Calculated properties

When Cs2LaBiSe4 in P2/m, no. 10 is calculated with GGA-PBEsol, the volume is 34 Å³ per atom. When RhSn4 in P4/nbm, no. 125 is calculated with PET-OMat-S (machine-learned potential), the volume is 24 Å³ per atom.